Sn7Mg12Ba2 [P-3]
functional: r²SCAN shifted to the HSE06 gap
computed absorption onset energy minus bandgap: 0.47 eV
direct-transition absorption onset at α = 10 × 10⁴ cm⁻¹: 1.33 eV
optical absorption coefficient for vertical transitions at a wavelength of 589 nm: 70 per μm
ideal solar cell efficiency for a 0.5 μm thick absorber with direct absorption only: 0.3 %

Rh5Mo3 [Cmmm]
functional: DFT (r2SCAN)
Im ε_inter at ħω = 0.5 eV: 142
Im ε_inter at ħω = 0.75 eV: 98
Im ε_inter at ħω = 1 eV: 93
Im ε_inter at ħω = 1.25 eV: 78
Im ε_inter at ħω = 1.5 eV: 55
Im ε_inter at ħω = 2 eV: 43

Ru2SrGe2B [P4/mmm]
functional: DFT (r2SCAN)
wavelength at the reflectance minimum: 530 nm
reflectance at the dip minimum: 37 %

Zn2SrP2 [P-3m1]
functional: DFT (r2SCAN)
V/N: 20.5 A^3/atom

PtRhRu2 [Pmma]
functional: DFT (r2SCAN)
CIELAB lightness L*: 91
CIELAB a*: 0.00
color parameter b*: 2
C*ab: 2

AlAgNa2As2 [Ibam]
functional: DFT (r2SCAN)
V/N: 21.1 A^3/atom

CsBaAsS4 [Pnma]
functional: r²SCAN+rVV10
B/G: 2.18
longitudinal speed of sound: 3.22 km s⁻¹
shear-wave speed cs: 1.72 km s⁻¹
mean sound speed: 1.92 km s⁻¹
T_Debye: 185 K
minimum lattice thermal conductivity: 0.39 W/(m K)

InZnMg2 [Pmmm]
functional: DFT (r2SCAN)
unsigned quadrupole coupling constant (QCC) of Zn: 2.10 MHz
frequency of the uppermost Zn NQR line: 0.580 MHz
Vzz at the In nucleus: -2.92 ×10²¹ V/m²
In quadrupolar asymmetry parameter ηQ: 0.54
unsigned quadrupole coupling constant (QCC) of In: 54.5 MHz
frequency of the uppermost In NQR line: 8.87 MHz

ZnPdHf [P-62m]
functional: DFT (r2SCAN)
average Bader volume per Hf atom: 14.2 Å^3
average Bader volume per Pd atom: 21.2 Å^3
average Bader volume per Zn atom: 15.1 Å^3

Ba4P2O [I4/mmm]
functional: r²SCAN+rVV10
Vzz at the P nucleus: -3.22 ×10²¹ V/m²
P quadrupolar asymmetry parameter ηQ: 0.00
Vzz at the O nucleus: 5.30 ×10²¹ V/m²
O quadrupolar asymmetry parameter ηQ: 0.00
unsigned quadrupole coupling constant (QCC) of O: 3.28 MHz
frequency of the uppermost O NQR line: 0.984 MHz

Zr6MnP2 [P-62m]
functional: DFT (r2SCAN)
total magnetic moment per atom: 0.00 Bohr magnetons per atom

YCe2Na3Se6 [C2/m]
functional: hybrid DFT (HSE06)
computed band gap: 2.86 eV